{"compound": "GeMg4O8Si", "space_group": "P3m1", "system": "+1.6% uniaxial strain along [0001]", "method": "PET-MAD-S 1.6 (machine-learned potential)", "total energy per atom referenced to zero strain [meV per atom]": 2.634, "tension-positive uniaxial stress [GPa]": 4.950}
{"compound": "CaMn4O8", "space_group": "R-3m", "system": "-1% biaxial strain in the (0001) plane", "method": "SevenNet-0 (machine-learned potential)", "total energy per atom referenced to zero strain [meV per atom]": 1.859, "⟨σ∥⟩ (tension positive) [GPa]": -2.188}
{"compound": "ordered PtS0.5Te0.5", "system": "2D form, -1% uniaxial strain along a shortest lattice vector", "method": "PET-OMat-S (machine-learned potential)", "total energy per atom referenced to zero strain [meV per atom]": 0.405, "2D uniaxial stress σ (positive in tension) [N/m]": -0.484}
{"compound": "HfNi5", "space_group": "F-43m", "system": "+4.5% shear strain between [110] and [001]", "method": "SevenNet-0 (machine-learned potential)", "total energy per atom referenced to zero strain [meV per atom]": 6.102, "shear stress τ [GPa]": 3.522}
{"compound": "HfNb2O9Pb3", "space_group": "Cmmm", "system": "-1.2% biaxial strain in the (001) plane", "method": "DFT-PBE", "remark": "doubtful", "total energy per atom referenced to zero strain [meV per atom]": 4.253}
{"compound": "ordered Ge0.125Si0.875", "space_group": "P-4m2", "system": "-2% biaxial strain in the (001) plane", "method": "revPBE", "total energy per atom referenced to zero strain [meV per atom]": 8.793, "⟨σ∥⟩ (tension positive) [GPa]": -3.412}
{"compound": "Cu2O2Sr", "space_group": "I4_1/amd", "system": "+3% biaxial strain in the (001) plane", "method": "DFT (LDA)", "total energy per atom referenced to zero strain [meV per atom]": 8.227, "⟨σ∥⟩ (tension positive) [GPa]": 3.006}
{"compound": "C2N4Nb3Ta3", "space_group": "Cm", "system": "-1% biaxial strain in the (001) plane", "method": "PET-OMat-S (machine-learned potential)", "total energy per atom referenced to zero strain [meV per atom]": 4.028, "⟨σ∥⟩ (tension positive) [GPa]": -5.934}
{"compound": "cubic perovskite caesium calcium fluoride", "space_group": "Pm-3m", "system": "-1% biaxial strain in the (001) plane", "method": "DFT (LDA)", "total energy per atom referenced to zero strain [meV per atom]": 1.659, "⟨σ∥⟩ (tension positive) [GPa]": -1.566}
{"compound": "ordered Ge0.5Si2.5N4", "space_group": "R-3m", "system": "-2% biaxial strain in the (0001) plane", "method": "DFT-PBEsol", "total energy per atom referenced to zero strain [meV per atom]": 17.52, "⟨σ∥⟩ (tension positive) [GPa]": -16.71}
{"compound": "I6Pb2Sn", "space_group": "P-3m1", "system": "+3% biaxial strain in the (0001) plane", "method": "r2SCAN+rVV10", "total energy per atom referenced to zero strain [meV per atom]": 6.514, "⟨σ∥⟩ (tension positive) [GPa]": 0.806}
{"compound": "MgZn2O3", "space_group": "Imm2", "system": "-2.4% uniaxial strain along [001]", "method": "SevenNet-0 (machine-learned potential)", "total energy per atom referenced to zero strain [meV per atom]": 1.157, "tension-positive uniaxial stress [GPa]": -1.191}
{"compound": "NiSi2Zr", "space_group": "Pmn2_1", "system": "+0.75% biaxial strain in the (100) plane", "method": "SevenNet-0 (machine-learned potential)", "total energy per atom referenced to zero strain [meV per atom]": 0.673, "⟨σ∥⟩ (tension positive) [GPa]": 0.929}
{"compound": "AgAu4In", "space_group": "R3", "system": "+2% biaxial strain in the (0001) plane", "method": "DFT-PBEsol", "remark": "doubtful", "total energy per atom referenced to zero strain [meV per atom]": 7.525}
{"compound": "CSi3", "space_group": "P-4m2", "system": "+4.5% shear strain between [100] and [001]", "method": "DFT (r2SCAN)", "remark": "doubtful: it includes the strain energy of another functional's geometry", "total energy per atom referenced to zero strain [meV per atom]": 11.60}
{"compound": "PtCu4Al2", "space_group": "R3m", "system": "-0.8% uniaxial strain along [0001]", "method": "EAM (force field)", "total energy per atom referenced to zero strain [meV per atom]": 0.379, "tension-positive uniaxial stress [GPa]": -1.143}
{"compound": "CdMgO4Zn2", "space_group": "Pm", "system": "+3% biaxial strain in the (100) plane", "method": "DFT-PBE", "total energy per atom referenced to zero strain [meV per atom]": 5.581, "⟨σ∥⟩ (tension positive) [GPa]": 2.180}
{"compound": "Hf2N3Nb", "space_group": "P-3m1", "system": "+4.5% uniaxial strain along [0001], other dimensions held", "method": "DFT-PBE", "remark": "doubtful", "total energy per atom referenced to zero strain [meV per atom]": 29.06}
{"compound": "ordered CdSe0.5Te0.5", "space_group": "R3m", "system": "-1.5% biaxial strain in the (0001) plane", "method": "DFT-PBE", "total energy per atom referenced to zero strain [meV per atom]": 3.740, "⟨σ∥⟩ (tension positive) [GPa]": -1.096}
{"compound": "AlCo2Ir", "space_group": "Immm", "system": "-1.5% uniaxial strain along [100], other dimensions held", "method": "MACE-MPA-0 (machine-learned potential)", "total energy per atom referenced to zero strain [meV per atom]": 2.477, "tension-positive uniaxial stress [GPa]": -4.349}
{"compound": "B2GeO6Pb", "space_group": "R-3", "system": "-0.5% biaxial strain in the (0001) plane", "method": "CHGNet 0.3.0 (machine-learned potential)", "total energy per atom referenced to zero strain [meV per atom]": 0.458, "⟨σ∥⟩ (tension positive) [GPa]": -1.326}
{"compound": "SnGeO4", "space_group": "Cmmm", "system": "+1.5% uniaxial strain along [100], other dimensions held", "method": "DFT-PBE", "total energy per atom referenced to zero strain [meV per atom]": 2.695, "tension-positive uniaxial stress [GPa]": 5.557}
{"compound": "2H-tungsten(IV) selenide", "system": "-4.5% uniaxial strain along [0001]", "method": "DFT (LDA)", "total energy per atom referenced to zero strain [meV per atom]": 8.882, "tension-positive uniaxial stress [GPa]": -3.681}
{"compound": "CRh3Y", "space_group": "Pm-3m", "system": "-1.5% uniaxial strain along [111]", "method": "PET-OMAD-S (machine-learned potential)", "total energy per atom referenced to zero strain [meV per atom]": 1.971, "tension-positive uniaxial stress [GPa]": -3.004}